Simulation summary

Formula  Symmetry  Case  Method  Remark  Result
free pair of neutral vanadium and platinum atoms  -  lowest state identified, atoms colliding head-on, vs. initial relative kinetic energy  scalar-relativistic r2SCAN  not checked against measurements  r_min at 300 eV 0.855 Å; r_min at 1000 eV 0.640 Å; r_min at 3000 eV 0.4589 Å
Ni  #225  Au on Ni's site at the 1/2⟨110⟩ edge dislocation, b = 1/2⟨110⟩, ξ ∥ ⟨112⟩, (111) glide plane, defect repeated periodically every 8.7 Å along the line  RPBE  -  Au nearest-neighbour distance at the dislocation core 2.54 Å; Löwdin atomic charge of Au at the dislocation core 0.25 e; Hirshfeld moment on the Au atom at the dislocation core 0.01 Bohr magnetons; separation between the most favourable binding site and the centre of the dislocation core 3.0 Å; percentage excess in Voronoi volume at its preferred site in the pristine core 6.3 %
MoSi₂  #139  C11b crystal, stretched in the [110] direction, cell otherwise free to relax  r2SCAN meta-GGA  past the first instability in r2SCAN  strain perpendicular to both the pulling direction and [001] at 12.5% axial extension -1.1 %; strain perpendicular to both the pulling direction and [001] at 15% axial extension -1.4 %; strain perpendicular to both the pulling direction and [001] at 17.5% axial extension -1.6 %; strain perpendicular to both the pulling direction and [001] at 20% axial extension -1.9 %; strain perpendicular to both the pulling direction and [001] at 22.5% axial extension -2.0 %; strain perpendicular to both the pulling direction and [001] at 25% axial extension -2.4 %
gas-phase dissociation MePO3H2 → PO(OH)2 + CH3  -  parent molecule: methylphosphonic acid  PBE0-D3(BJ)//ωB97X-D3(BJ)  not checked against measurements  D_0 3.86 eV